DFT results

HSE06 run on 2H-AlN, Ti_Al-H_i complex, net spin moment: 0 μB for charge 0, 1 μB for charge -1 finished: mass-weighted displacement ΔQ between the charge states (0/-1) = 0.87 amu^½ Å, largest displacement of an atom between the charge states (0/-1) = 0.09 Å
HISS run on zinc-blende GaAs, Sn_Ga-V_Ga complex, net spin moment: 2 μB for charge 0, 1 μB for charge -1 finished: mass-weighted displacement ΔQ between the charge states (0/-1) = 3.88 amu^½ Å, largest displacement of an atom between the charge states (0/-1) = 0.32 Å
HSE06 run on rhombohedral LaAlO3, point defect Sb_Al, net spin moment: 1 μB for charge +1, 0 μB for charge 0 (remark: one charge is never the lowest (negative U)) finished: mass-weighted displacement ΔQ between the charge states (+1/0) = 4.74 amu^½ Å, largest displacement of an atom between the charge states (+1/0) = 0.46 Å
HSE06 run on monoclinic HfO2, N_O-V_O complex, on O bonded to 3 Hf at 2.08 Å on average and O bonded to 3 Hf at 2.08 Å on average, magnetization 1 μB per cell at charge +2 and 0 μB per cell at charge +1, not the lowest-energy form at charge +1 (remark: one charge is never the lowest (negative U)) finished: mass-weighted displacement ΔQ between the charge states (+2/+1) = 3.08 amu^½ Å, largest displacement of an atom between the charge states (+2/+1) = 0.14 Å
HISS run on wurtzite GaN (P63mc), Ca_Ga-V_Ga complex, net spin moment: 2 μB for charge +2, 1 μB for charge +1 (remark: the same atoms are lower as another defect) finished: mass-weighted displacement ΔQ between the charge states (+2/+1) = 2.19 amu^½ Å, largest displacement of an atom between the charge states (+2/+1) = 0.19 Å
HSE06 run on sapphire (Al2O3), Ge_Al-V_O complex, μ_tot(q = +3) = 0 μB, μ_tot(q = +2) = 1 μB, q = +3 in a metastable atomic configuration (remark: one charge is never the lowest (negative U); the pair isn't bound at some charges) finished: mass-weighted displacement ΔQ between the charge states (+3/+2) = 2.83 amu^½ Å, largest displacement of an atom between the charge states (+3/+2) = 0.28 Å
HISS run on diamond cubic Si (Fd-3m), N_Si-C_i complex, net spin moment: 1 μB for charge 0, 0 μB for charge -1 finished: mass-weighted displacement ΔQ between the charge states (0/-1) = 1.26 amu^½ Å, largest displacement of an atom between the charge states (0/-1) = 0.19 Å
HISS run on hexagonal La2O3 (P-3m1), point defect Hf_La, μ_tot(q = +1) = 0 μB, μ_tot(q = 0) = 1 μB, q = +1 in a metastable atomic configuration (remark: a lower state was found; one charge is never the lowest (negative U)) finished: mass-weighted displacement ΔQ between the charge states (+1/0) = 2.87 amu^½ Å, largest displacement of an atom between the charge states (+1/0) = 0.11 Å
DD-r2SCAN run on low quartz (SiO2), S_O-Zr_Si complex, μ_tot(q = +3) = 1 μB, μ_tot(q = +2) = 0 μB, q = +3 in a metastable atomic configuration (remark: it has rearranged away from the named sites; an unsure charge correction) finished: mass-weighted displacement ΔQ between the charge states (+3/+2) = 2.87 amu^½ Å, largest displacement of an atom between the charge states (+3/+2) = 0.26 Å
HSE06 run on gallium substituting for hafnium near the interface of amorphous HfO2 on amorphous InGaZn4O7, layer: amorphous HfO2, distance from interface 2: 6.0 Å, bonded atoms: 6 O (remark: one site in one model; involves a charge at which the stack's own anions bond to each other; this method missed its lab check; includes rebonding) finished: mass-weighted displacement ΔQ between the charge states (+1/-1) = 11.9 amu^½ Å
HISS run on wurtzite BeO (P63mc), vacancy of O, net spin 0 μB at charge 0 and 1 μB at charge -1 (remark: one charge is never the lowest (negative U)) finished: mass-weighted displacement ΔQ between the charge states (0/-1) = 1.38 amu^½ Å, largest displacement of an atom between the charge states (0/-1) = 0.21 Å
HSE06 run on interstitial H near the interface of Hf0.5Zr0.5O2/SiO2 on Si(001), 0.6 Å into the amorphous SiO2 from interface 2, the first interface of SiO2 with Hf0.5Zr0.5O2, bonded to 1 O at charge +1, bonded to 1 Hf at charge -1 (remark: one site in one model; one charge is only metastable; the H stays a proton, with its electrons on the stack's own atoms; this method missed its lab check; includes rebonding) finished: mass-weighted displacement ΔQ between the charge states (+1/0) = 11.8 amu^½ Å
HISS run on beta-Ga2O3 (C2/m), N on O's site next to a vacancy of O, on the O site with 4 Ga neighbours at a mean 2.01 Å and the O site with 3 Ga neighbours at a mean 1.87 Å, net spin 1 μB at charge 0 and 0 μB at charge -1, in a metastable form at charge 0 (remark: one charge is never the lowest (negative U)) finished: mass-weighted displacement ΔQ between the charge states (0/-1) = 3.51 amu^½ Å, largest displacement of an atom between the charge states (0/-1) = 0.27 Å
DD-r2SCAN run on anatase TiO2 (I41/amd), point defect Bi_Ti, net spin moment: 0 μB for charge +1, 1 μB for charge 0 (remark: one charge is never the lowest (negative U)) finished: mass-weighted displacement ΔQ between the charge states (+1/0) = 1.45 amu^½ Å, largest displacement of an atom between the charge states (+1/0) = 0.12 Å
HSE06 run on bixbyite In2O3, point defect Hg_In, at the In site with 6 O neighbors (average distance 2.19 Å), spin moment 0 μB in the +1 charge state and 1 μB in the 0 charge state finished: mass-weighted displacement ΔQ between the charge states (+1/0) = 2.10 amu^½ Å, largest displacement of an atom between the charge states (+1/0) = 0.18 Å
DD-r2SCAN run on zircon (ZrSiO4), point defect P_Si, μ_tot(q = -2) = 1 μB, μ_tot(q = -3) = 0 μB, q = -2 in a metastable atomic configuration (remark: it has rearranged away from the named sites; one charge is never the lowest (negative U)) finished: mass-weighted displacement ΔQ between the charge states (-2/-3) = 3.58 amu^½ Å, largest displacement of an atom between the charge states (-2/-3) = 0.42 Å